Rh₃In₃Ge₄ [Im3̄m]
functional: r²SCAN
net magnetic moment: 0.00 μB per atom

Ti₃SiN₂ [P6₃/mmc]
functional: r²SCAN
net magnetic moment: 0.00 μB per atom

K₂ZnV₂O₇ [P4₂/mnm]
functional: r2SCAN+U
net magnetic moment: 0.00 μB per atom

CaMg₂P₂ [P3̄m1]
functional: r2SCANh
net magnetic moment: 0.00 μB per atom

tetragonal β-bismuth sesquioxide
functional: r2SCAN+rVV10
net magnetic moment: 0.00 μB per atom

Ag₂CdSiO₄ [I4̄]
functional: r²SCAN
net magnetic moment: 0.00 μB per atom

RuSb₄ [P2₁/c]
functional: r2SCAN+rVV10
net magnetic moment: 0.00 μB per atom

Li₄(O₂)F₂ [P6₃/mmc]
functional: rev-vdW-DF2
net magnetic moment: 0.00 μB per atom

CsGaTe₂ [I4/mcm]
functional: r2SCAN+rVV10
net magnetic moment: 0.00 μB per atom

PtAg2H2 [Cmcm]
functional: r2SCAN+rVV10
net magnetic moment: 0.00 μB per atom

Gd₂MoO₆ [C2/c]
functional: r²SCAN
remark: the magnetic order is undecided
net magnetic moment: 0.00 μB per atom

Bi₂Nb₃Te₅ [R3m]
functional: r2SCAN+rVV10
net magnetic moment: 0.00 μB per atom

BaTi(CN2)F4 [C2/m]
functional: r2SCANh
net magnetic moment: 0.00 μB per atom

SiS2 [Fdd2]
functional: r2SCAN+rVV10
net magnetic moment: 0.00 μB per atom

Zn₄Zr₃TiN₈ [P3m1]
functional: r²SCAN
net magnetic moment: 0.00 μB per atom

LiSiBS₄ [I4̄]
functional: r2SCAN+rVV10
net magnetic moment: 0.00 μB per atom

SrC₆Cl [P3̄m1]
functional: r²SCAN
net magnetic moment: 0.00 μB per atom

AgCuMgGeTe₄ [I4̄]
functional: r²SCAN
net magnetic moment: 0.00 μB per atom

Zr₂TiS₃Cl₃ [P2/c]
functional: r2SCAN+rVV10
net magnetic moment: 0.00 μB per atom

Sr₄Ag₂HgCd₃V₆O₂₄ [P1]
functional: r²SCAN
net magnetic moment: 0.00 μB per atom

Zr₃GeB₄ [P6̄m2]
functional: r²SCAN
net magnetic moment: 0.00 μB per atom

thulium sesquioxide [Ia3̄]
functional: HSE06
remark: 4f moments left out
net magnetic moment: 0.00 μB per atom

ScHfCAs [P6₃mc]
functional: r2SCAN+rVV10
net magnetic moment: 0.00 μB per atom

CaLa₄Ti₄O₁₅ [P3̄c1]
functional: PBEsol
net magnetic moment: 0.00 μB per atom